- reaction AlH(Cp)* → Al(Cp)* + H* on Al/Co-terminated CoAl(110): RPBE//rev-vdW-DF2 reaction barrier measured from the adsorbed reactant 0.01 eV
- Al(EtCp) adsorbed on Al-terminated RuAl(100): rev-vdW-DF2 (remark: this method missed its lab check) E_ads (negative if bound) -0.99 eV, formation energy E_f with respect to solid aluminum and gaseous CH4 and H2 6.86 eV
- gas-phase reaction TaF4(OEt) → TaF4(OH) + C2H4: ωB97M-V//PBE0-D3(BJ) (remark: not checked against measurements) reaction enthalpy at 298 K 72.2 kJ/mol, reaction free energy at 298 K and 1 bar 28 kJ/mol, reaction free energy at 500 K and 1 bar -6 kJ/mol, reaction free energy at 700 K and 1 bar -39 kJ/mol
- bare Ru(0001), Cl atom (bonded to 3 Ru of the surface) of reacted HfCp2Cl2 (split into C10H10ClHf (on Ru) and Cl (on Ru)), coverage 0.99 per nm²: PBEsol ΔSCF on r²SCAN+rVV10 geometries (remark: its lab check passed, but had no case like this; other products may be lower) Cl 2p3/2 BE (vs. E_F, one-point calibration to experiment) 199.08 eV
- diamond (C), Al_{C}–B_{C} complex, charge 0, C3v symmetry, atom: the defect's B, with 3 C and 1 Al as neighbours: r2SCAN Einstein frequency along the stiffest axis (all other atoms fixed) 1026 cm^-1, Einstein-oscillator wavenumber ν̃_E for one atom vibrating along its second-stiffest axis in an otherwise rigid lattice 1018 cm^-1, ν̃_E (softest axis, all other atoms fixed) 868 cm^-1
- bare Ir(111), C atom (bonded to 3 H and N; one of 4 alike) of intact adsorbed SiMe2(NMe2)2, coverage 0.98 per nm²: r²SCAN ΔSCF on r²SCAN+rVV10 geometries (remark: its lab check passed, but had no case like this) C 1s BE (vs. E_F, one-point calibration to experiment) 285.53 eV
- bond scission in SiBrI2* yielding SiI2* + Br* on hexagonal MoSi2(10-11) terminated by Si atoms: harmonic transition-state theory on optB88-vdW//rev-vdW-DF2 (remark: the same calculation in rev-vdW-DF2 missed its lab check on barriers; the surface itself rearranges) log10 k_fwd (s⁻¹) at 200 °C 9.6, log10 k_fwd (s⁻¹) at 300 °C 10.2, log10 k_fwd (s⁻¹) at 400 °C 10.6, log10 of the reverse rate constant in s⁻¹ at 300 °C, per site at unit coverages 3.4
- NH2/NH-terminated amorphous Si3N4 (4.3 NH2/nm², 4.3 NH/nm²), reaction N-H* + MoO2(acac)2 → N-MoO(OH)(acac)2* (MoO2(acac)2 = bis(acetylacetonato)dioxomolybdenum), 2.33 nm² supercell: optB88-vdW//r²SCAN+rVV10 (remark: not checked against measurements; its edge-sharing tetrahedra may be unusually reactive; one patch of a glass that a learned potential made; the slab has a lower form) reaction energy with the products still adsorbed and the surface annealed, referenced to the separated reactants -0.85 eV
- amorphous gallium-zinc oxide (1:1 Ga:Zn), O atom (bonded to 3 Ga at 1.81 to 1.93 Å), melt-quench model no. 1, without defects: r²SCAN with semicore states (remark: such values missed their lab check; a learned potential made the glass) electric quadrupole coupling constant C_Q of the O-17 nucleus 5.30 MHz
- amorphous indium-gallium oxide (2:1 In:Ga), O atom (bonded to 2 In and 2 Ga; 2.58 Å from the defect) at an O vacancy holding two H (charge +2; as one H on metal and a hydroxyl; the missing O was bonded to 3 In and 1 Ga; nearest metals In at 2.1 Å, Ga at 2.1 Å, In at 2.4 Å, In at 2.6 Å and In at 3.3 Å): r2SCAN (remark: not checked against measurements; a learned potential made the glass; without the cell's charged background, about 0.2 eV higher per unit of positive charge; with the core hole its sign may differ) initial-state chemical shift of the O 1s binding energy from its mean in the defect-free film 0.56 eV, change in the atom's initial-state O 1s binding energy on introducing the defect 0.49 eV
- rutile TiO2, (111) film strained 25% of the way to the lattice of WO2, space group C2/c: PBEsol (remark: not checked against measurements) total-energy difference (strained minus stress-free cell) 7.2 meV per formula unit, mean biaxial stress (negative if compressive) 2.8 GPa, in-plane film strain due to the basal lattice mismatch (positive if tensile) 1.62 %, film in-plane strain set through cell parameter c (positive in tension) -1.45 %
- a-InGaZnO (In:Ga:Zn = 3:1:2), O atom (bonded to 2 In and 1 Ga; 3.89 Å from the defect) at interstitial H (charge -1; as H on metal; nearest metals Zn at 1.8 Å, In at 1.9 Å, Zn at 2.5 Å, In at 2.7 Å and Ga at 3.3 Å): r2SCAN (remark: not checked against measurements; a learned potential made the glass; usually not the lowest form at this charge; includes a lasting rearrangement of the glass; without the cell's charged background, about 0.2 eV higher per unit of positive charge; with the core hole its sign may differ) initial-state chemical shift of the O 1s binding energy from its mean in the defect-free film -0.31 eV, change in the atom's initial-state O 1s binding energy on introducing the defect 0.01 eV